crystal & case & functional & remark & result \\
\hline
clean NiAl(110) surface & surface Al atom (bonded to 6 Ni and 2 Al, and to N of the adsorbate; 0.6 Å above the adsorbate-free surface's top heavy atom) beside intact adsorbed HfCp(NMe2)3, coverage 1.08 per nm² & r2SCAN on r2SCAN+rVV10 geometries & - & ground-state Bader charge of Al 1.68 e; final-state partial charge on Al from Bader analysis, including the charge of the core hole 0.36 e \\
fluorinated α-Al2O3(1-102), with 8.2 terminal F and 8.2 bridging F per nm² & surface Al atom (bonded to 3 F and 3 O; 1.6 Å below the surface's top heavy atom; one of 10 alike) & r2SCAN on r2SCAN+rVV10 geometries & the surface is metastable, as it has a lower form & ground-state Bader charge of Al 2.53 e; final-state partial charge on Al from Bader analysis, including the charge of the core hole 3.02 e \\
wurtzite aluminium nitride & complex of a vacancy on the N sublattice and B replacing Al, charge +3, atom: Al with 4 N at 1.82 to 2.21 Å and 2 Al at 2.64 Å, 2.6 Å from the defect & r2SCAN & - & ground-state Bader charge of Al 2.37 e; Al Bader charge variation ΔQ with respect to the perfect lattice -0.03 e \\
clean RuAl(110) surface & surface Al atom (bonded to 6 Ru and 3 Al, and to C and Mo of the adsorbate; level with the adsorbate-free surface's top heavy atom; one of 2 alike) beside intact adsorbed Mo(CO)6, coverage 1.00 per nm² & r2SCAN on r2SCAN+rVV10 geometries & at best metastable, as a reacted form is lower & ground-state Bader charge of Al 1.88 e; final-state partial charge on Al from Bader analysis, including the charge of the core hole 0.47 e; initial-state Al 2p3/2 CLS range over like atoms (max − min) 0.22 eV \\